white tin (Sn), -1% (110) biaxial strain / MS0 / D(E) averaged from about 0.2 eV below to about 0.2 eV above E$_{F}$: 0.459 states/eV per atom / mean Fermi speed: 13.14 10⁵ m/s / direction-averaged Drude plasma frequency: 9.173 eV / ρ$_{0λ}$ averaged over transport directions: 8.475 10⁻¹⁶ Ω m²
LiMoOsAl (F-43m), +2.4% biaxial strain in the (001) plane / DFT-HSE06 / D(E) averaged from about 0.2 eV below to about 0.2 eV above E$_{F}$: 0.048 states/eV per atom / strain energy per atom: 14.16 meV/atom / average in-plane stress (tensile positive): 6.976 GPa
cubic RhAg (Pm$\bar{3}$m, cubic) / rVV10 / D(E) averaged from about 0.2 eV below to about 0.2 eV above E$_{F}$: 1.107 states/eV per atom / mean Fermi speed: 3.525 10⁵ m/s / spin polarization P close to the Fermi level: -71.39 % / largest local spin magnetic moment μ$_{spin}$: 1.044 μB
GaAlNAs (R3m) / r2SCAN+SOC / D(E) averaged from about 0.2 eV below to about 0.2 eV above E$_{F}$: 0.096 states/eV per atom
orthorhombic Mn$_{5}$Ga (Cmmm, orthorhombic) / optB88-vdW / D(E) averaged from about 0.2 eV below to about 0.2 eV above E$_{F}$: 1.036 states/eV per atom / spin polarization P close to the Fermi level: 36.73 % / largest local spin magnetic moment μ$_{spin}$: 2.566 μB
TiAlC (P4/nmm) / DFT-HSE06 / D(E) averaged from about 0.2 eV below to about 0.2 eV above E$_{F}$: 0.386 states/eV per atom
tetragonal Fe$_{2}$Ni$_{3}$ (I4/mmm, tetragonal) / DFT-r2SCAN / D(E) averaged from about 0.2 eV below to about 0.2 eV above E$_{F}$: 0.642 states/eV per atom / spin polarization P close to the Fermi level: -53.49 % / largest local spin magnetic moment μ$_{spin}$: 2.954 μB
cubic ReO$_{3}$, at p = 12 GPa / WC / D(E) averaged from about 0.2 eV below to about 0.2 eV above E$_{F}$: 0.200 states/eV per atom / mean Fermi speed: 9.367 10⁵ m/s
tetragonal Ta$_{2}$Al (I4/mmm, tetragonal) / r2SCAN+SOC / D(E) averaged from about 0.2 eV below to about 0.2 eV above E$_{F}$: 0.892 states/eV per atom / mean Fermi speed: 3.071 10⁵ m/s
cubic ScRhCuMg (F$\bar{4}$3m, cubic) / optB88-vdW / D(E) averaged from about 0.2 eV below to about 0.2 eV above E$_{F}$: 0.643 states/eV per atom / mean Fermi speed: 4.785 10⁵ m/s
hexagonal HfTe (P$\bar{6}$m2, hexagonal) / DFT-HSE06 / D(E) averaged from about 0.2 eV below to about 0.2 eV above E$_{F}$: 0.087 states/eV per atom
eta-AuSn$_{4}$ (Ccce, orthorhombic), uniaxially strained by +1.5% along [100] / DFT-r2SCAN / D(E) averaged from about 0.2 eV below to about 0.2 eV above E$_{F}$: 0.414 states/eV per atom / uniaxial normal stress (compression negative): 0.779 GPa
rhombohedral Cu$_{3}$In$_{4}$ (R$\bar{3}$m, rhombohedral) / DFT-PBEsol / D(E) averaged from about 0.2 eV below to about 0.2 eV above E$_{F}$: 0.324 states/eV per atom
orthorhombic ScHf$_{4}$Ti (Amm2, orthorhombic), -1.2% (100) biaxial strain / DFT-PBEsol / D(E) averaged from about 0.2 eV below to about 0.2 eV above E$_{F}$: 0.729 states/eV per atom / strain energy per atom: 3.737 meV/atom / average in-plane stress (tensile positive): -2.390 GPa
tetragonal Rh$_{2}$PdAl (P4/mmm, tetragonal), keeping the Rh$_{2}$CuAl lattice / DFT-HSE06 / D(E) averaged from about 0.2 eV below to about 0.2 eV above E$_{F}$: 0.587 states/eV per atom / mean Fermi speed: 4.264 10⁵ m/s
tetragonal Sr$_{2}$Ir$_{2}$AlSi (P4mm, tetragonal), -4.5% (001) biaxial strain / TM / D(E) averaged from about 0.2 eV below to about 0.2 eV above E$_{F}$: 0.717 states/eV per atom / strain energy per atom: 53.67 meV/atom / average in-plane stress (tensile positive): -7.024 GPa